Computed values

Formula  Space group  System  Functional  Remark  Result
chlorine-passivated Si0.5Ge0.5(100)-2×1 surface with a single Cl bonded to every dimer atom  -  etch step (*Ge)(*Si)(*SiCl)GeCl + HCl(g) → (*Ge)(*SiCl)GeCl2 + *SiH (HCl breaking the Ge-Si back bond), at the Ge that starts bonded to Cl at 2.16, Si at 2.41, Si at 2.47 and Ge at 2.44 Å, whose 2.41 Å bond breaks, 1.22 nm² cell  r²SCAN+rVV10  not checked against measurements; one random arrangement of the alloy  initial-state adsorption energy Ead (negative for binding) -0.17 eV; reaction energy from separated reactants to product at the most favorable site found 0.25 eV
adsorbed MoF6 on amorphous InGaZnO4 at an OH coverage of 6.9 groups per nm²  -  coverage 0.86 per nm², intact  r²SCAN+rVV10  not checked against measurements; one small patch, and a learned potential made the glass; the surface is metastable, as it has a lower form; at best metastable, as a reacted form is lower in r2SCAN+rVV10; a bond of the surface opens  adsorption energy (negative if bound) -2.34 eV
oxygen vacancy with incorporated nitrogen near the interface between amorphous Al2O3 and the amorphous In3GaZn2O8 beneath it  -  0.4 Å into the amorphous In3GaZn2O8 from interface 1  HSE06  one site in one model; a lower structure may be missing; not checked against measurements  energy change on passivation, atoms exchanged with N2 molecules, Fermi level at midgap of amorphous In3GaZn2O8 (negative if exothermic) 4.86 eV; reaction energy of passivation by NH3 with release of 3/2 H2, Fermi level at midgap of amorphous In3GaZn2O8 (negative = exothermic) 5.97 eV
Si(111), with one H on each top Si atom  -  band of the twist of CH2 bonded to C and N (3 modes per cell) at the reacting site after the step Si-H* + Hf(NEtMe)4 → Si-Hf(NEtMe)3* + HNEtMe, 1.2 nm² cell  r²SCAN+rVV10  the product may have lower forms  band composition (share of the assigned motion) 60 %
(001)-oriented germanium (2×1 surface, bare apart from the active site)  -  band of the bend of GeH bonded to three Ge (2 modes per cell) at the reacting site before the step I* + H* → HI(g) (at facing atoms of two dimer rows (Ge-I and Ge-H)), 2.6 nm² cell  rev-vdW-DF2  not checked against measurements  IR intensity per cell with the field normal to the surface 0.2 km/mol
CH3C-covered Si-terminated tetragonal MoSi2(112)  -  1.24 nm² cell  rev-vdW-DF2  -  work function for an areal density of 0.8 adsorbates per nm² 4.39 eV; layer-averaged Bader charge of the adsorbates at a surface density of 0.8 nm⁻² -1.59 e; work function for an areal density of 2.4 adsorbates per nm² 4.12 eV; layer-averaged Bader charge of the adsorbates at a surface density of 2.4 nm⁻² -1.62 e; work function for an areal density of 9.7 adsorbates per nm² 3.33 eV; layer-averaged Bader charge of the adsorbates at a surface density of 9.7 nm⁻² -1.74 e
Ca7Ni4Sn13  P4/m  r2SCAN structure  HSE06  -  G/A (ballistic) across (001) 0.364 ×10¹⁵ S/m²; G/A (ballistic) across (100) 0.185 ×10¹⁵ S/m²; G/A (ballistic) across (110) 0.184 ×10¹⁵ S/m²; G/A (ballistic) across (101) 0.350 ×10¹⁵ S/m²; G/A (ballistic) across (111) 0.337 ×10¹⁵ S/m²
a-SiC:H with 42 at.% H (modeled as Si40C44H60)  -  reaction Si-C + H2 → Si-H + H-C of one molecule with one Si-C bond, at one 1.88 Å bond picked as typical, with the attacked Si bonded to 1 H and 3 C, and the leaving C to 2 H and 2 Si at angles of 108°, 111° and 112° to the bond  r²SCAN+rVV10  the glass is a bond-switching model; other bonds change too  zero-point energy correction to the transition-state energy relative to the free gas and the empty glass 0.10 eV
p(2×2)-O/Ir(111) (0.25 ML, fcc hollow)  -  Zr atom (bonded to 3 N and 5 C, and to O of the surface) of intact adsorbed ZrCp(NMe2)3, coverage 0.98 per nm²  RPBE ΔSCF on r²SCAN+rVV10 geometries  its lab check passed, but had no case like this; its calibration, in a metal, may not carry over; less sure for a transition metal in a compound  zirconium 3d5/2 electron binding energy below the Fermi level after calibration against a single experimental peak 180.29 eV
amorphous Al2O3 with 7.2×10¹⁴ OH/cm²  -  tetrakis(dimethylamido)hafnium adsorbed on a full inhibitor layer of bis(dimethylamino)dimethylsilane (bound by SiMe2(NMe2)2 + H* → SiC4H12N* + C2H7N; 1.8 per nm²), 1.11 nm² cell  ωB97M-V//r²SCAN+rVV10  not checked against measurements; one patch of a glass that a learned potential made; the slab has a lower form  energy of molecular adsorption, with negative values meaning bound -0.71 eV
the reaction Mo(N(CH3)2)* → Mo* + N(CH3)2* on Mo(110) precovered with 10.7 O per nm²  -  1.12 nm² cell  optB88-vdW//rev-vdW-DF2  this method puts whole depositions too far uphill; the layer rearranges into a higher form than its reference, and a lower one may exist; the layer has a lower arrangement that the search missed  reaction energy relative to isolated adsorbed species, without coadsorbate interactions 0.29 eV
the second transition state in the aqueous cleavage of the Si-Cl bond of SiH3-Cl by acid hydrolysis with H3O⁺  -  3 further explicit waters, etchant at 1 mol/L, associative path; at this point: Si-Cl breaks and H transfer  B3LYP-D4/C-PCM  -  distance between the central Si and the leaving Cl 2.807 angstrom; magnitude of the imaginary vibrational frequency 538 1/cm
gaseous SiCl3(NSi2H6)⁻  -  doublet, anion of: trichloro(disilylamino)silane  ωB97X-D3(BJ)  -  Hirshfeld charge on the central silicon 0.22 e; minimum Hirshfeld charge on a single Cl atom -0.28 e; maximum Hirshfeld atomic charge q_max(Cl) -0.22 e; Hirshfeld charge on the disilylamido ligand -0.45 e; Hirshfeld spin population on the central Si atom 0.54; lowest Hirshfeld spin population on a single Cl atom 0.06
CHCCHCHCHCHO* + O* → CHCCHCCHCHO* + OH* step on the (0001) surface of Ru  -  -  optB88-vdW//rev-vdW-DF2  not checked against measurements  reaction energy relative to isolated adsorbed species, without coadsorbate interactions 0.45 eV
trigonal Ta2N  P-3m1  Cl randomly substituted for N, 12.1 per 100 lattice sites, or 36% of the N sites  PBEsol  the lattice partly rebuilt itself on relaxing; a cell changed shape, which a film might not allow; not fully relaxed  g(EF), electronic density of states per atom at the Fermi level 0.51 states/(eV atom)
gaseous WOCl4(PMe3)⁻  -  doublet, anion of: tetrachlorooxo(trimethylphosphine)tungsten  ωB97X-D3(BJ)  -  vibrational zero-point energy 3.376 eV